{"formula": "nitrogen-on-oxygen substitutional defect in amorphous indium-gallium-zinc oxide (In:Ga:Zn molar ratio of 5:1:3)", "case": "O site, original bond lengths 1.85 Å (Ga), 1.94 Å (Zn), 1.95 Å (Zn)", "xc": "HISS", "remark": "a learned potential made the glass; not checked against measurements, and a related check on crystals missed; a single hole may be bound too weakly; one site in one model", "(+1/0) thermodynamic transition level below the conduction band edge [eV]": 1.44, "(0/-1) thermodynamic transition level below the conduction band edge [eV]": 1.00, "(+1/0) thermodynamic transition level above the valence band edge [eV]": 1.68, "(0/-1) thermodynamic transition level above the valence band edge [eV]": 2.12}
{"formula": "the gas-phase reaction Rh(acac)(C2H4)2 → Rh(C2H4)2 + acac", "case": "acac: acetylacetonato", "xc": "ωB97M-V//PBE0-D3(BJ)", "remark": "not checked against measurements; unsure, as CCSD(T) disagrees", "bond strength as the dissociation enthalpy at T = 298 K [kJ mol⁻¹]": 351.1, "free energy change ΔG for the reaction at 298 K, 1 bar [kJ mol⁻¹]": 284, "free energy change ΔG for the reaction at 500 K, 1 bar [kJ mol⁻¹]": 238, "free energy change ΔG for the reaction at 700 K, 1 bar [kJ mol⁻¹]": 192}
{"formula": "wurtzite AlN alloyed with Mg and V at 33.3% and 16.7% of the cation sites, respectively", "case": "fully relaxed, single Al24Mg16V8N48 SQS, single domain", "xc": "DFT-PBEsol", "remark": "the same calculation in r2SCAN+rVV10 missed its lab check; the gap is narrow, which makes responses unsure", "d31 piezoelectric coefficient [pm/V]": -8.8, "d15 piezoelectric coefficient [pm/V]": -2.3}
{"formula": "reaction Ru(acac)3(g) + 9 O2(g) → Ru(s) + 9 CO2(g) + 6 CO(g) + 21/2 H2(g)", "case": "acac: acetylacetonate", "xc": "ωB97M-V with measured sublimation enthalpies", "remark": "this method missed its lab check", "ΔH_298K for the reaction [eV]": -31.32}
{"formula": "the gas-phase reaction HfF(OMe)3 → Hf(OMe)3 + F", "xc": "PBE0-D3(BJ)", "d_reactant(Hf-F), leaving ligand [Å]": 1.920, "total Wiberg-Mayer bond order to the dissociating ligand": 0.76, "relaxed force constant of the dissociating bond [N/m]": 374, "Bader charge of the leaving ligand in the reactant [e]": -0.74, "electronic dissociation energy to unrelaxed fragments [kJ mol⁻¹]": 671}
{"formula": "L10 CuAu", "case": "structure optimized with r2SCAN", "xc": "HSE06 + Boltzmann transport with a constant mean free path", "remark": "the same calculation in r2SCAN missed its lab check; the lattice has imaginary phonons at 295 K in one or more functionals", "ordinary RH at 295 K (H ∥ a, low-field limit, negative if electron-like) [×10⁻¹⁰ m³/C]": -0.583, "ordinary part of the weak-field Hall coefficient at 295 K for H//c (RH < 0 if electron-like) [×10⁻¹⁰ m³/C]": -0.604, "directional mean of the ordinary Hall coefficient for ωcτ ≪ 1 at 295 K (RH < 0 for electrons) [×10⁻¹⁰ m³/C]": -0.590}
{"formula": "reaction AlF2(g) → AlF(g) + F(g)", "xc": "CCSD(T)//ωB97X-D3(BJ)", "remark": "not checked against measurements", "0 K bond dissociation energy [eV]": 4.53}
{"formula": "single Ir atom on a freestanding h-BN monolayer with a tetravacancy made by removing one nitrogen atom and its three nearest neighbours", "case": "adsorbed state, 68-atom supercell of the sheet", "xc": "r2SCAN+rVV10", "E_HOMO vs. vacuum level on the side with the atom [eV]": -6.01, "E_LUMO − E_vac (atom side) [eV]": -5.46}
{"formula": "gas-phase formation of WClF5 and BCl2F from WF6 and BCl3 via ligand exchange", "xc": "PBE0-D3(BJ)//ωB97X-D3(BJ)", "remark": "not checked against measurements", "relative enthalpy ΔH of the singlet TS in step 1 of 2 at 298 K (separated reactants as zero) [kJ mol⁻¹]": 81.8}
{"formula": "gaseous RuCl2(CO)2", "case": "name: dicarbonyldichlororuthenium", "xc": "B2GP-PLYP-D3(BJ)//ωB97X-D3(BJ)", "remark": "not checked against measurements", "vertical IP [eV]": 9.53, "electron affinity (vertical) [eV]": 2.18, "AEA [eV]": 3.32, "anion VDE [eV]": 4.85}
{"formula": "Si(100)-(2×1) with every dimer capped by one OH and one H, the OH groups aligned on one side of the row", "case": "C atom (bonded to H, 2 C and Mg; one of 10 alike) of intact adsorbed MgCp2, coverage 0.85 × 10¹⁴ cm⁻²", "xc": "r2SCAN ΔSCF on r2SCAN+rVV10 geometries", "remark": "its lab check passed, but had no case like this", "C 1s BE (vs. E_vac of the adsorbate-free surface, one-point calibration to experiment) [eV]": 288.22}
{"formula": "cubic BAs", "sg": "F-43m", "case": "P on As's site, neutral", "xc": "DFT-r2SCAN", "off-center displacement of P [Å]": 0.00}